With DFT (PBEsol), we obtain for a neutral vacancy on the Al sublattice (V_Al) (site 5 of 5) in In3Al5N7P in P3m1, #156 (relative to the pure elements, supercell of 48 atoms) a defect formation energy of 0.5 eV. Calculations on a neutral Ti vacancy in Ti2Ta3Ge3 in P63/mcm (32-atom cell, from the pure elements) with PET-MAD-S 1.6 (machine-learned potential) yield a defect formation energy of 2.1 eV. Calculations on a neutral Ni-on-Co antisite defect (Ni_Co) (site 1 of 2) in Co3Ni4Cu in P2/m, #10 (calculated in a cell of 32 atoms) with r2SCAN meta-GGA yield a density of states within about 0.4 eV of the Fermi level of 0.974 states/eV per atom, a spin polarisation near the Fermi level of -74.61 %, a net spin moment of the cell of 32.47 μB and a largest spin moment on one atom of 1.993 μB. Calculations on PdAu2Sn2 in C2/c with DFT (PBEsol) (remark: doubtful) yield a density of states within about 0.2 eV of the Fermi level of 0.348 states/eV per atom. Calculations on Co5Ag3 in Cmmm, #65 with HSE06 hybrid DFT (remark: doubtful: the cells may be in different spin or electronic states, so their differences needn't come from the stated change) yield a density of states within about 0.4 eV of the Fermi level of 0.242 states/eV per atom and a spin polarisation near the Fermi level of -14.42 %. Calculations on a neutral Sb-on-Sn antisite defect (Sb_Sn) in Sc5Sn2Sb in I4/mcm, #140 (relative to the pure elements, supercell of 32 atoms) with HSE06 hybrid DFT (remark: doubtful: it includes the strain energy of another functional's geometry) yield a defect formation energy of -0.5 eV. With PET-MAD-S 1.6 (machine-learned potential), we obtain for Sr3InAlSi2 in Imm2, #44 a bulk modulus of 45 GPa. With DFT (PBEsol), we obtain for the LiCaBi (100) surface in Pnma, #62 (slab thickness = 7.7 Å) an ionization potential of 3.5 eV.